First-principles data

Calculations on wurtzite BP (P63mc) with HSE06 with spin-orbit coupling where it matters, averaged at 300 K, over all directions yield an average hole effective mass (HSE06) of 0.45 m0. With DFT (r2SCAN), we obtain for bismuth aluminum oxide (BiAlO3) (Pcca) a ρ_calc of 7.07 g/cm^3, an E_compound − E_competing phases of 46 meV per atom and a cohesive energy per atom of 5.15 eV/atom. Experimentally, BiAlO3 (perovskite, R3c) has a density of 8.201 g/cm³ (from unit-cell volume).